Formula	System	Functional	Remark	Result
monoclinic ZrO2(001) hydroxylated to 7.5 bridged OH groups/nm²	N atom (in C6H18N3Zr; bonded to 2 C and Zr, and to Zr of the surface) of the adsorbed product of the step O-H* + Zr(NMe2)4 → O-Zr(NMe2)3* + HNMe2, coverage 0.93 per nm²	HSE06 ΔSCF on r2SCAN+rVV10 geometries	its lab check passed, but had no case like this; the product may have lower forms	core-level N 1s binding energy (from the vacuum level of the adsorbate-free surface, calibrated to one measured line) 402.91 eV
bare β-Si3N4(0001)	surface N atom (bonded to 2 Si, and to Cl of the adsorbate; 0.3 Å below the adsorbate-free surface's top heavy atom) beside reacted ClF3 (split into Cl (on N) and 3 × F (on Si)), coverage 0.67 per nm²	r2SCAN ΔSCF on r2SCAN+rVV10 geometries	its lab check passed, but had no case like this; the surface is metastable, as it has a lower form; other products may be lower	core-level N 1s binding energy (from the vacuum level of the adsorbate-free surface, calibrated to one measured line) 404.43 eV; core-level N 1s binding-energy shift (relative to the substrate's own line) 1.79 eV; initial-state part of the N 1s shift (relative to the substrate's own line) 1.75 eV; final-state (screening) part of the N 1s shift (relative to the substrate's own line) 0.04 eV
(101) face of alpha-cristobalite SiO2 carrying 4.9 hydroxyls per square nanometre as single silanols	N atom (in H3N2Ni; bonded to H, N and Ni; accepting an H bond from O) of the adsorbed product of the step O-Ni(acac)* + N2H4 → O-Ni(NHNH2)* + Hacac (earlier: Ni(acac)2 binds at O-H and loses acac as Hacac), coverage 0.61 per nm²	PBEsol ΔSCF on r2SCAN+rVV10 geometries	its lab check passed, but had no case like this; the product may have lower forms	core-level N 1s binding energy (from the vacuum level of the adsorbate-free surface, calibrated to one measured line) 406.03 eV
clean β-Ga2O3(010) slab	N atom (bonded to 2 H and C, and to Ga of the surface; donating an H bond to O) of intact adsorbed aniline, coverage 0.73 per nm²	PBEsol ΔSCF on r2SCAN+rVV10 geometries	its lab check passed, but had no case like this; the surface is metastable, as it has a lower form	core-level N 1s binding energy (from the vacuum level of the adsorbate-free surface, calibrated to one measured line) 406.14 eV